cubic CTe2 [No. 205] by rVV10 -> calculated electronic band gap 0.00 eV
tetragonal Ca3YPt4 [No. 139], -0.75% uniaxial strain along [001] by PBEsol -> near-Fermi-level density of states (DOS, window half-width ≈ 0.2 eV) 0.311 states/eV per atom, strain energy 0.275 meV/atom, uniaxial stress σ (positive in tension) -0.571 GPa
HfZrTi2Si8 [Pm], +0.8% biaxial strain in the (100) plane by SevenNet-l3i5 (machine-learned potential) -> strain energy 1.190 meV/atom, mean in-plane normal stress in the tension-positive convention 1.528 GPa
triclinic C8H12O4 [No. 2] by rVV10 -> calculated direct gap E_g,dir 3.178 eV